DFT results

| Crystal | Space group | Method | Minimum optical phonon frequency ω_min at the Γ point (imaginary modes negative) [cm-1] |
|---|---|---|---|
| BaAg2GeSi | I4mm | PET-OMat-S (machine-learned potential) | 60.19 |
| GaAu4Mg3 | P4/mmm | hybrid DFT (HSE06) | 20.63 |